Task: estimate the r²SCAN+SOC result for WPtS<sub>3</sub>Se (P3m1, trigonal) (remark: doubtful: it includes the strain energy of another functional's geometry).
Answer: E<sub>form</sub> -0.4 eV/atom

Task: estimate the r²SCAN+SOC result for Pb2MgSSe2 (Imm2) (remark: doubtful: it includes the strain energy of another functional's geometry).
Answer: E<sub>form</sub> -0.8 eV/atom

Q: What does RPA@r²SCAN give for Na<sub>2</sub>ScO<sub>6</sub>Cl (R-3, rhombohedral)?
A: The E<sub>form</sub> is -1.1 eV/atom.

Q: What does r²SCAN+SOC give for Sn2GeSi5 (R3m)?
A: The E<sub>form</sub> is 0.1 eV/atom.

Q: What does HSE06 give for ordered PbGe<sub>3.5</sub>Si<sub>0.5</sub> (Cm, monoclinic)?
A: The E<sub>form</sub> is 0.2 eV/atom.

Q: What does PBEsol give for Zr<sub>6</sub>C<sub>2</sub>N (P-31m, trigonal)?
A: The E<sub>form</sub> is -0.9 eV/atom.

Q: What does PBEsol give for LiSr<sub>2</sub>NTe (P4/mmm, tetragonal)?
A: The E<sub>form</sub> is -1.1 eV/atom.

Q: What does MS-B86bl give for MgAuAgIn (F-43m, cubic)?
A: The E<sub>form</sub> is -0.3 eV/atom.

Q: What does N12 give for BaLa<sub>2</sub>Zn<sub>3</sub> (P4/mmm, tetragonal)?
A: The E<sub>form</sub> is -0.2 eV/atom.

Task: estimate the PBEsol result for LaYSiSe (R3m, rhombohedral).
Answer: E<sub>form</sub> -1.3 eV/atom

Task: estimate the RPA@r²SCAN result for Ta2MoIr (Fm-3m).
Answer: E<sub>form</sub> -0.4 eV/atom

Q: What does r²SCAN-L give for Hf<sub>4</sub>SnC<sub>2</sub>As (P-6m2, hexagonal)?
A: The E<sub>form</sub> is -0.9 eV/atom.

Q: What does MS2 give for CuAgB2S4 (I-4) (remark: doubtful: it includes the strain energy of another functional's geometry)?
A: The E<sub>form</sub> is -0.3 eV/atom.

Task: estimate the MS0 result for HfRh<sub>6</sub>Ga (P4/mmm, tetragonal) (remark: doubtful: it includes the strain energy of another functional's geometry).
Answer: E<sub>form</sub> -0.6 eV/atom

Q: What does r²SCAN+rVV10 give for Ti4SSe7 (P3m1)?
A: The E<sub>form</sub> is -1.3 eV/atom.

Q: What does r²SCAN+D3(BJ) give for SrPdO<sub>3</sub> (P6<sub>3</sub>mc, hexagonal)?
A: The E<sub>form</sub> is -1.6 eV/atom.

Task: estimate the r2SCAN result for TaCu<sub>3</sub> (P-6m2, hexagonal).
Answer: E<sub>form</sub> 0.2 eV/atom

Task: estimate the PBEsol result for Si<sub>2</sub>SeS<sub>2</sub> (Cc, monoclinic).
Answer: E<sub>form</sub> -0.3 eV/atom

Q: What does PBEsol give for Y2B2O4SeS (Cm)?
A: The E<sub>form</sub> is -2.5 eV/atom.

Q: What does r2SCAN give for CaCo2SiGe (I4mm)?
A: The E<sub>form</sub> is -0.5 eV/atom.

Q: What does PBEsol give for B12AsP (R3m)?
A: The E<sub>form</sub> is -0.2 eV/atom.

Task: estimate the vdW-DF-cx result for LiFe<sub>2</sub>SiP (I4mm, tetragonal) (remark: doubtful: it includes the strain energy of another functional's geometry).
Answer: E<sub>form</sub> -0.5 eV/atom

Q: What does r2SCAN give for CsNa<sub>2</sub>LaCl<sub>6</sub> (R3, rhombohedral)?
A: The E<sub>form</sub> is -2.4 eV/atom.

Q: What does HSE06 give for ordered ScSe<sub>0.5</sub>Te<sub>0.5</sub> (R3m, rhombohedral)?
A: The E<sub>form</sub> is -1.4 eV/atom.